Calculated properties

crystal & space group & case & method & remark & energy relative to the R3 ordering with 100% unlike pairs [meV/atom] \\
\hline
Mg2LaBiO6 & R3 & R3 order with 62% unlike pairs & HSE12s & doubtful: it includes the strain energy of another functional's geometry & 81.20 \\
rhombohedral In$_{2}$ScKBr$_{6}$ & #146 & R3 configuration, 60% heteroatomic pairs & DFT-PBEsol & doubtful: a label or description may not fit the structure that was computed & -1.724 \\
rhombohedral WScMg$_{2}$O$_{6}$ & #146 & R3 configuration, 25% heteroatomic pairs & WC & doubtful: it includes the strain energy of another functional's geometry & -3.497 \\
rhombohedral YMg$_{2}$AsO$_{6}$ & #146 & R3 configuration, 46% heteroatomic pairs & AM05 & doubtful: it includes the strain energy of another functional's geometry & -24.59 \\